MgWCo4Ga2 (P4/mmm) by MS0 => density of states within about 0.2 eV of the Fermi level 0.547 states/eV per atom, spin polarisation near the Fermi level -17.48 %, largest spin moment on one atom 0.972 μB
ZrPd6Bi (P4/mmm) by rSCAN => density of states within about 0.2 eV of the Fermi level 0.429 states/eV per atom
Ag2Co3Rh (Amm2) by DFT (PBEsol) => density of states within about 0.2 eV of the Fermi level 1.090 states/eV per atom, spin polarisation near the Fermi level -70.30 %, largest spin moment on one atom 1.821 μB
Ge2Ga2S5 (P-3m1), (0001) biaxial strain, ε∥ = -3.6%, ε⊥ = 0 by r2SCAN+rVV10 => density of states within about 0.2 eV of the Fermi level 0.140 states/eV per atom, energy relative to the unstrained cell 28.78 meV/atom, mean in-plane stress, positive in tension -7.333 GPa